Calculated properties

monoclinic BiCsGeS4 (space group P2_1/c), at the r2SCAN+rVV10 geometry by r2SCAN+rVV10 with independent particles and HSE06's gap, where absorption reaches 1 per μm (remark: by direct transitions alone, 0.32 eV above the indirect gap) → calculated Eg,opt 2.90 eV [experimental value: BiCsGeS4 (monoclinic): band gap = 2.28 eV]
cubic YbB6 (ytterbium hexaboride) (space group Pm-3m) by HSEsol → Debye characteristic temperature 627 K [experimental value: Debye temperature = 274 K]